Calculated properties

## ZnGa2Sn (Cmcm, orthorhombic)
r²SCAN results
nearest neighbours (Zn–Ga): 2.58 Å
nearest neighbours (Zn–Sn): 2.94 Å

## Ti12ZnAl3 (P4/mmm, tetragonal)
r²SCAN results
nearest neighbours (Ti–Ti): 2.84 Å
nearest neighbours (Ti–Zn): 2.84 Å
nearest neighbours (Ti–Al): 2.85 Å